a free-standing (100) film of 6 cation layers cut from polar orthorhombic (Pca21) Hf0.5Zr0.5O2, polar axis c, Hf and Zr in alternate planes, 1×2 cell, bare, doped with 1 Si for Hf per 51 Å² cell, dopants in the second cation layer at the face with the lower vacuum level before doping
functional: r2SCAN on r2SCAN+rVV10 geometries
remark: the same calculation in r2SCAN+rVV10 missed its lab check; the doped film is only metastable; includes the doped film's leaving its phase with the dopants in the middle
segregation energy E<sub>seg</sub> with respect to the middle of the film (negative values favor segregation): 0.159 eV per Si

freestanding ZrO<sub>2</sub> membrane with (100) faces and 6 cation layers, derived from the polar oIII polymorph (Pca2_1), polar axis c, 1×2 cell, bare, doped with 1 Si for Zr per 51 Å² cell, dopants in the second cation layer
functional: LDA on r2SCAN+rVV10 geometries
remark: the same calculation in r2SCAN+rVV10 missed its lab check; includes the doped film's leaving its phase; includes the doped film's leaving its phase with the dopants in the middle
segregation energy E<sub>seg</sub> with respect to the middle of the film (negative values favor segregation): 0.003 eV per Si